Simulation summary

* polar o-Hf₀.₅Zr₀.₅O₂ co-doped on the cation sublattice with Y (3.12%) and P (3.12%), fully relaxed (zero stress), one Hf₁₅Zr₁₅YPO₆₄ SQS realization, single ferroelectric domain, Voigt axes 1 ∥ long lattice vector and 3 ∥ P counted from fluorite: PBEsol (remark: not checked against measurements) C11 336 GPa, C22 353 GPa, C33 349 GPa, C23 130 GPa, C13 113 GPa, C12 134 GPa
* Zn-Ge co-doped wurtzite GaN with 12.5% Zn and 12.5% Ge on the cation sites, fully relaxed, single Ga₃₆Zn₆Ge₆N₄₈ SQS, single domain: HSE06 (remark: not checked against measurements) C11 350 GPa, C12 129 GPa, C13 95 GPa, C33 378 GPa, C44 95 GPa